Task: estimate the HSE12 result for the (100) surface of Sc3InN4 (Pmmn) (8.0 Å film).
Answer: conduction band minimum below the vacuum level 3.46 eV